Computed values

DFT-r2SCAN run on CoPt3Cu3 [R3m] (remark: without LO-TO splitting) finished: highest Γ-point phonon frequency = 265 cm⁻¹
DFT-PBEsol run on ScPd7As2 [I4/mmm, #139] (remark: without LO-TO splitting) finished: highest Γ-point phonon frequency = 239 cm⁻¹
SevenNet-l3i5 (machine-learned potential) run on BeCdSe2 [Pmc21] (remark: without LO-TO splitting) finished: highest Γ-point phonon frequency = 523 cm⁻¹
MACE-MPA-0 (machine-learned potential) run on TaNbNi [Fddd, #70] (remark: without LO-TO splitting) finished: highest Γ-point phonon frequency = 264 cm⁻¹